Computed values

Q: What does DFT-r2SCAN give for Co on Zn's site in ZnInGaO4 (R3m)?
A: The nearest-neighbour Co–O distance, charge state +2 is 1.84 Å, the Co dopant offset from the lattice site at q = +2 is 0.02 Å, the nearest-neighbour Co–O distance, charge state +1 is 1.88 Å, the Co dopant offset from the lattice site at q = +1 is 0.10 Å, the nearest-neighbour Co–O distance, charge state 0 is 1.99 Å and the Co dopant offset from the lattice site at q = 0 is 0.07 Å.

Q: What does DFT-HSE06 give for a Co dopant on a Ti site in tetragonal barium titanium oxide (P4mm, #99) (remark: the perfect host is probably unstable at 0 K)?
A: The nearest-neighbour Co–O distance, charge state +3 is 1.69 Å, the Co dopant offset from the lattice site at q = +3 is 0.41 Å, the nearest-neighbour Co–O distance, charge state -1 is 1.78 Å, the Co dopant offset from the lattice site at q = -1 is 0.03 Å, the nearest-neighbour Co–O distance, charge state -2 is 2.09 Å and the Co dopant offset from the lattice site at q = -2 is 0.10 Å.

Q: What does DD-RSH-CAM give for a Co dopant on a Sn site in tetragonal stannous oxide?
A: The nearest-neighbour Co–O distance, charge state 0 is 2.02 Å and the Co dopant offset from the lattice site at q = 0 is 0.53 Å.

Q: What does DFT-r2SCAN give for a Co dopant on a Be site in wurtzite beryllia?
A: The nearest-neighbour Co–O distance, charge state +1 is 1.81 Å, the Co dopant offset from the lattice site at q = +1 is 0.08 Å, the nearest-neighbour Co–O distance, charge state 0 is 1.89 Å, the Co dopant offset from the lattice site at q = 0 is 0.03 Å, the nearest-neighbour Co–O distance, charge state -1 is 1.92 Å and the Co dopant offset from the lattice site at q = -1 is 0.11 Å.